{"formula": "TaMoN2", "sg": "P-3m1", "case": "(10-10) surface, 9.9 Å film", "xc": "DFT-LDA", "work function [eV]": 4.56}
{"formula": "cubic SrSi₂ (001) surface", "case": "film 4.9 angstroms in thickness", "xc": "PET-OMAD-S+D3(BJ) (machine-learned potential)", "surface energy [J/m²]": 1.15}
{"formula": "YCdInO₄", "sg": "#160", "case": "Oᵢ⁰ center, 28-atom supercell", "xc": "DFT-LDA", "largest shift of a host atom [Å]": 1.826}
{"formula": "δ′-Ti₂N (110) surface", "case": "film 4.4 angstroms in thickness", "xc": "DFT (PBE)", "work function [eV]": 3.28}
{"formula": "zinc-blende AlAs", "sg": "F-43m", "case": "(110) surface, 18.1 Å film", "xc": "DFT (r2SCAN)", "mean distance to the nearest neighbour [Å]": 2.446, "distance between the film's outermost nuclei [Å]": 16.50, "shortest distance between two atoms [Å]": 2.418}
{"formula": "HfTi₅N₆", "sg": "#2", "case": "C_N center (next to 2 Hf and 4 Ti), substituted fraction x = 1/12", "xc": "DFT (PBEsol)", "substitution energy [eV]": 1.79}
{"formula": "Hf₂ZrSe₆", "sg": "#164", "case": "In_Zr center, substituted fraction x = 1/4", "xc": "PBE+D3(BJ)", "lattice constant a [Å]": 3.736, "lattice constant c [Å]": 18.02, "mean distance from the doped site to its 6 nearest neighbours [Å]": 2.744, "change in volume per atom [%]": -0.302}
{"formula": "WRu₃O₈", "sg": "#148", "xc": "DFT (PBEsol)", "lattice constant a [Å]": 6.835, "lattice constant c [Å]": 8.525}